ordered HfS0.2Se1.8 (Cm, monoclinic) | rev-vdW-DF2 (remark: doubtful) | me* 0.44 m₀
Zn5Pd6Hf (Cmmm, orthorhombic) | vdW-DF3-opt1 (remark: doubtful: it includes the strain energy of another functional's geometry) | formation energy from the elements -0.6 eV atom⁻¹
GdCuGa3 (I4mm), (100) surface, 8.2 Å film | PBEsol+U | net magnetic moment μ 1.4 μB per atom
W3Mg6O14N (P1, triclinic), two widely spaced dopants | r2SCAN+D3(BJ) | computed maximum bandgap in the neighbourhood of the Fermi energy 1.736 eV | computed ε(lowest unoccupied) − ε(highest occupied) 1.736 eV
CoRuTi2Si2(100) surface (Pmn21, orthorhombic), 5.7 Å thin film | r2SCAN+rVV10 | E_vac − EF 4.6 eV
B2 NiAl (Pm-3m), Cr substituting for Ni, 6.25% Cr | PBEsol+DMFT | largest screened d-shell local moment in the paramagnetic phase 1.601 μB | max. instantaneous d moment 2.475 μB
rock-salt SnTe (Fm-3m), Nb substituting for Sn, 1 in 16 | r2SCAN | a-axis lattice constant 6.337 Å | ⟨dNN⟩ (dopant site, 6-fold coordination) 3.000 Å | change in cell volume per atom -1.558 %
LuHOSe(100) surface (P21/m, monoclinic), 15.2 Å thin film | HSE06 | IP 5.7 eV